Compound; Space group; Theory; Volume per atom [Å³ per atom]
Mg2Hf2Ti; I4/mmm; HSE06; 22